1. RuPdAl$_{2}$ [#123], spin-orbit: if heavy: phonons alone in r2SCAN, at 300 K phonon-limited resistivity at 300 K in r2SCAN, with any correction for spin-orbit coupling 4.02 μΩ cm, mean free path of electrons at 300 K in r2SCAN, with any correction for spin-orbit coupling 51.0 nm